{"formula": "IrZn₁₆Ge₈Si₈As₃₁", "sg": "P1", "xc": "r2SCANh", "theoretical band gap with spin-orbit coupling [eV]": 1.31, "density [g/cm³]": 5.19, "energy above competing phases [meV/atom]": 39}
{"formula": "Zn₇BeTeSe₇", "sg": "P1", "xc": "HSE06", "theoretical band gap with spin-orbit coupling [eV]": 2.37}
{"formula": "Tl₂₃Hg(P₂O₇)₆", "sg": "P3", "xc": "HSE06", "theoretical band gap with spin-orbit coupling [eV]": 1.42}
{"formula": "Mg31Pd2Zr15O64", "sg": "Pm", "xc": "HSE06", "theoretical band gap with spin-orbit coupling [eV]": 2.33}
{"formula": "Ag₁₆PbMg₇Ge₈Se₃₂", "sg": "P-4", "xc": "HSEsol", "theoretical band gap with spin-orbit coupling [eV]": 1.10, "density [g/cm³]": 5.31, "energy above competing phases [meV/atom]": 18}
{"formula": "PbY₈In₇O₂₄", "sg": "P-1", "xc": "r2SCANh", "theoretical band gap with spin-orbit coupling [eV]": 2.12, "density [g/cm³]": 6.68, "energy above competing phases [meV/atom]": 67}
{"formula": "β-GaS", "xc": "HSE06", "theoretical band gap with spin-orbit coupling [eV]": 2.67, "experiment": "band gap = 2.5 eV"}
{"formula": "ReSb5O12(SO4)4", "sg": "P1", "xc": "HSE06", "theoretical band gap with spin-orbit coupling [eV]": 2.80}
{"formula": "Ba7SrPb6Ti2O24", "sg": "Cm", "xc": "HSE06", "theoretical band gap with spin-orbit coupling [eV]": 1.52, "density [g/cm³]": 7.80, "energy above competing phases [meV/atom]": 15}
{"formula": "CuIn₈Ga₇Al₁₆O₄₈", "sg": "P2", "xc": "HSE06", "theoretical band gap with spin-orbit coupling [eV]": 1.65, "density [g/cm³]": 4.78, "energy above competing phases [meV/atom]": 112}
{"formula": "Ag₁₂V₁₂BrF₇₁", "sg": "Pm", "xc": "HSE06", "theoretical band gap with spin-orbit coupling [eV]": 1.61}
{"formula": "Na23In(CN2)12", "sg": "Cm", "xc": "HSE06", "theoretical band gap with spin-orbit coupling [eV]": 3.72}
{"formula": "Cs₇Zn₁₂InSe₁₆", "sg": "Cm", "xc": "HSE06", "theoretical band gap with spin-orbit coupling [eV]": 3.12}
{"formula": "LiMg6InTe8", "sg": "Imm2", "xc": "HSE06", "theoretical band gap with spin-orbit coupling [eV]": 1.46}
{"formula": "Mg₆PdTi₅Br₃₆", "sg": "P321", "xc": "HSEsol", "theoretical band gap with spin-orbit coupling [eV]": 2.12, "density [g/cm³]": 4.00, "energy above competing phases [meV/atom]": 9}
{"formula": "Mg₂PI", "sg": "P-3m1", "xc": "HSE06", "theoretical band gap with spin-orbit coupling [eV]": 3.06, "energy above competing phases [meV/atom]": 24}